Simulation summary

Mg2Cd4S4TeSe (Cm) by BEEF-vdW (remark: doubtful: it includes the strain energy of another functional's geometry) => heat of formation -0.84 eV/atom
HfTe3 (P21/m), S substituting for Te (site 1 of 3), 1 in 24 by rVV10 => DOS near E$_F$ (about ±0.4 eV) 0.334 states/eV per atom
YHfPt$_6$ (P4/mmm) by HSE06 hybrid DFT => DOS near E$_F$ (about ±0.4 eV) 0.425 states/eV per atom
WRuB4 (P-6m2) by WC => DOS near E$_F$ (about ±0.4 eV) 0.309 states/eV per atom
CsYCdBr$_6$ (P312), neutral native bromine interstitial, 27-atom cell, from the pure elements by DFT (PBEsol) => ΔE$_f$ 0.46 eV
Sc$_2$GaSn$_3$, thin film exposing the (001) face, about 8 Å thick (on the ordered crystal's own axes), with Ge for the outermost Sn by DFT-LDA (remark: doubtful) => DOS near E$_F$ (about ±0.2 eV) 0.954 states/eV per atom
Ti$_3$FeCoZn (I4/mmm) by PET-OMat-S (machine-learned potential) (remark: doubtful: the cell and its end members may not have kept one structure) => E$_{mix}$ (ref. Ti$_3$Fe$_2$Zn and Ti$_3$Co$_2$Zn, both P4/mmm) 1.516 meV atom⁻¹
As2PS6 (P-31m) by vdW-DF3-opt1 => heat of formation -0.16 eV/atom